First-principles data

trigonal VMo2CrN4 (vanadium molybdenum chromium nitride) in P3m1, (11-20) surface plane, slab thickness = 4.2 Å | PBEsol | surface energy: 2.91 J/m2
Tl2MnSnCl6 in R-3, (11-20) surface, 11.1 Å film | HISS (remark: not the ground state; doubtful: it includes the strain energy of another functional's geometry) | surface energy: 0.08 J/m2
Heusler SnPd2Hf(110) slab in Fm-3m, slab thickness = 6.9 Å | r2SCAN+SOC (remark: doubtful: it includes the strain energy of another functional's geometry) | surface energy: 1.39 J/m2
tetragonal intermetallic HfTiMnRh(110) slab in P4mm, slab thickness = 8.7 Å | r2SCAN+rVV10 (remark: doubtful) | surface energy: 2.35 J/m2